* BeMg2Te3 in Cmc2_1, no. 36: PBEsol long-wavelength refractive index (mean over directions) 2.512
* Ag2Al2SeS3 in C2/m: PET-OMAD-S (machine-learned potential) (remark: without LO-TO splitting) top optical phonon 506 cm-1
* MgPbP2 in I-42d, no. 122, ε = +2.4% along [001], all other strain components zero: r2SCAN theoretical smallest direct gap 0.640 eV
* Bi2O2S in Pnnm, +1.5% biaxial strain in the (100) plane: r2SCAN volume 18.4 Å³/atom